Computed values

r2SCAN on r2SCAN+rVV10 geometries gives a surface Rh atom (bonded to 2 H and 9 Rh; 0.1 Å above the adsorbate-free surface's top heavy atom; one of 6 alike) beside reacted trisilylamine (split into H3NSi3 (on Rh) and 6 × H (on Rh)) on clean Rh(111) surface (coverage = 1.01/nm2) (remark: other products may be lower) an atoms-in-molecules (AIM) charge on Rh in the ground state of 0.05 e, a q_Bader(Rh) with the core hole (hole charge included) of -0.08 e and a max–min spread in initial-state Rh 3d5/2 chemical shifts among like atoms of 0.07 eV.